Diffusion of interstitial carbon in cubic NW (space group Pm-3m) (on the way C takes a site of N and pushes that atom out) was studied in RPBE on rescaled r2SCAN geometries (remark: not checked against measurements; a lower path may have been missed; reaching this path from the most stable site may cost more), where its Em (3D diffusion, without ZPE) equals 5.23 eV and its activation energy for three-dimensional migration including r2SCAN zero-point energy equals 5.22 eV. B migration by the interstitial mechanism in HfC (space group Fm-3m) was studied in PBEsol on rescaled r2SCAN geometries (remark: not checked against measurements), where its Em (3D diffusion, without ZPE) equals 0.81 eV and its activation energy for three-dimensional migration including r2SCAN zero-point energy equals 0.81 eV. Within r2SCAN+rVV10 on rescaled r2SCAN geometries, diffusion of interstitial bromine in cubic AlOs (space group Pm-3m) (remark: not checked against measurements; the small cell strains the interstitial, raising its energy; the small cell strains the saddle, raising its energy) is found to have an Em (3D diffusion, without ZPE) of 1.04 eV and an activation energy for three-dimensional migration including r2SCAN zero-point energy of 1.03 eV. Within RPBE on rescaled r2SCAN geometries, S migration by the interstitial mechanism in Ni2Al3 (space group P-3m1) (at rest S takes a site of Ni and pushes that atom out) (remark: not checked against measurements; the lowest interstitial has a host atom off its site, which may take a high barrier to reach; in the undisturbed crystal it would dissolve less, bind to vacancies more strongly and perhaps move faster; reaching this path from the most stable site may cost more) is found to have an Em (3D diffusion, without ZPE) of 2.47 eV and an activation energy for three-dimensional migration including r2SCAN zero-point energy of 2.47 eV. Diffusion of interstitial chlorine in hexagonal AlNTi2 (space group P6_3/mmc) was studied in PBEsol on rescaled r2SCAN geometries (remark: not checked against measurements), where its Em (3D diffusion, without ZPE) equals 5.10 eV and its activation energy for three-dimensional migration including r2SCAN zero-point energy equals 5.10 eV.